Computed values

LDA + Kubo-Greenwood on PBEsol geometries run on amorphous-phase FeSi2, melt-quenched, begun with parallel moments, atoms at rest (remark: the same calculation in PBEsol missed its lab check on glasses; the true value may be far higher, owing to localization; it may even be an insulator; such Si-rich glasses come out far too low; functionals differ widely on it; a learned potential made the glass) finished: residual resistivity of one spin channel alone (spin parallel to the starting moments) = 1500 μΩ cm, residual resistivity of one spin channel alone (spin antiparallel to the starting moments) = 1500 μΩ cm
LDA + Kubo-Greenwood on PBEsol geometries run on Os2Al3 (space group I4/mmm), atomic site-swapping disorder, long-range order parameter 0.75, where 1 is ordered and 0 random, begun with parallel moments, atoms at rest, averaged over directions (remark: not checked against measurements; the true value may be far higher, owing to localization; spin-orbit coupling, which is left out, would probably raise it) finished: residual electrical resistivity of the up-spin subband alone (initial moments taken as spin up) = 670 μΩ-cm, residual resistivity ρ_↓ of the spin channel antiparallel to the initial magnetic moments = 690 μΩ-cm
PBEsol + Kubo-Greenwood run on cobalt (space group P63/mmc), P randomly substituted for Co, c = 12.0/100 per lattice site, FM starting guess, static ions, averaged over current directions (remark: not checked against measurements) finished: residual electrical resistivity of the up-spin subband alone (initial moments taken as spin up) = 110 μΩ-cm, residual resistivity ρ_↓ of the spin channel antiparallel to the initial magnetic moments = 220 μΩ-cm